DFT results

Q: What does DFT (r2SCAN) give for Ru3ZnAl5 [Fdd2, #43]?
A: The crystallographic density Dx is 6.78 g/cm^3, the decomposition energy ΔEd (compound minus competing phases) is 63 meV per atom, the E_coh per atom is 4.88 eV atom⁻¹ and the electronic DOS g(EF) is 0.47 per eV per atom.

When CsIO3 (cubic, Pm-3m) is measured, the density is 4.85 g/cm³.
Q: What does DFT (r2SCAN) give for cesium iodate [R3m, #160]?
A: The crystallographic density Dx is 4.96 g/cm^3, the decomposition energy ΔEd (compound minus competing phases) is -84 meV per atom and the E_coh per atom is 3.11 eV atom⁻¹.

Task: estimate the r2SCAN+rVV10 result for Li2Sr3GeTe2 [P-3m1].
Answer: crystallographic density Dx 4.26 g/cm^3, decomposition energy ΔEd (compound minus competing phases) 35 meV per atom and E_coh per atom 3.49 eV atom⁻¹

Task: estimate the DFT (r2SCAN) result for Ti3TcRh2 [P4/mmm, #123].
Answer: crystallographic density Dx 8.41 g/cm^3, decomposition energy ΔEd (compound minus competing phases) 5 meV per atom, E_coh per atom 6.00 eV atom⁻¹ and electronic DOS g(EF) 0.59 per eV per atom

Q: What does DFT (r2SCAN) give for Ca7FeHf6N14 [P-1, #2]?
A: The crystallographic density Dx is 7.43 g/cm^3, the decomposition energy ΔEd (compound minus competing phases) is 63 meV per atom and the E_coh per atom is 6.04 eV atom⁻¹.

In experiments on BeO (P63mc), the cohesive energy is 1183.1 kJ/mol (298 K, standard enthalpy of atomisation). In experiments on BeO (wurtzite, P63mc), the density is 3.03 g/cm³.
Q: What does DFT (r2SCAN) give for beryllia [Fm-3m, #225]?
A: The crystallographic density Dx is 3.50 g/cm^3, the decomposition energy ΔEd (compound minus competing phases) is 504 meV per atom and the E_coh per atom is 5.79 eV atom⁻¹.

Q: What does DFT (r2SCAN) give for Hf2TaNbC4 [P2/m, #10]?
A: The crystallographic density Dx is 11.97 g/cm^3, the decomposition energy ΔEd (compound minus competing phases) is -1 meV per atom, the E_coh per atom is 8.10 eV atom⁻¹ and the electronic DOS g(EF) is 0.30 per eV per atom.

Q: What does r2SCAN+rVV10 give for Rb2MgP2S6 [Pnnm, #58]?
A: The crystallographic density Dx is 2.65 g/cm^3, the decomposition energy ΔEd (compound minus competing phases) is -25 meV per atom and the E_coh per atom is 3.69 eV atom⁻¹.

Q: What does DFT (r2SCAN) give for WPt3 [I4/mmm, #139]?
A: The crystallographic density Dx is 21.02 g/cm^3, the decomposition energy ΔEd (compound minus competing phases) is 54 meV per atom, the E_coh per atom is 6.50 eV atom⁻¹ and the electronic DOS g(EF) is 0.67 per eV per atom.

Task: estimate the r2SCAN+rVV10 result for Ta3S2 [I4/mmm, #139].
Answer: crystallographic density Dx 11.64 g/cm^3, decomposition energy ΔEd (compound minus competing phases) 140 meV per atom, E_coh per atom 6.98 eV atom⁻¹ and electronic DOS g(EF) 0.36 per eV per atom

Q: What does DFT (r2SCAN) give for Na3SF [Pm-3m, #221]?
A: The crystallographic density Dx is 2.37 g/cm^3, the decomposition energy ΔEd (compound minus competing phases) is 48 meV per atom and the E_coh per atom is 3.31 eV atom⁻¹.

Task: estimate the DFT (r2SCAN) result for Li10Sr5Ge4SiO20 [I-4].
Answer: crystallographic density Dx 4.10 g/cm^3, decomposition energy ΔEd (compound minus competing phases) 8 meV per atom and E_coh per atom 5.07 eV atom⁻¹

Q: What does DFT (r2SCAN) give for Ca2TiO4 [Pbam, #55]?
A: The crystallographic density Dx is 3.77 g/cm^3, the decomposition energy ΔEd (compound minus competing phases) is 43 meV per atom and the E_coh per atom is 6.23 eV atom⁻¹.

Q: What does BEEF-vdW give for Nb3Ru [Fm-3m, #225]?
A: The crystallographic density Dx is 9.33 g/cm^3, the decomposition energy ΔEd (compound minus competing phases) is 11 meV per atom and the electronic DOS g(EF) is 0.60 per eV per atom.

Task: estimate the DFT (r2SCAN) result for Ti4Ta2Sn3C4 [P6_3/mmc, #194].
Answer: crystallographic density Dx 8.52 g/cm^3, decomposition energy ΔEd (compound minus competing phases) 23 meV per atom, E_coh per atom 6.48 eV atom⁻¹ and electronic DOS g(EF) 0.35 per eV per atom

Q: What does DFT (r2SCAN) give for Cs2B3ON3 [P321]?
A: The crystallographic density Dx is 3.52 g/cm^3, the decomposition energy ΔEd (compound minus competing phases) is 77 meV per atom and the E_coh per atom is 5.41 eV atom⁻¹.